| formula | space group | functional | states at Fermi level with spin-orbit coupling [per eV per atom] |
|---|---|---|---|
| LaWMoSi2C | Pmmm, No. 47 | DFT-r2SCAN | 0.40 |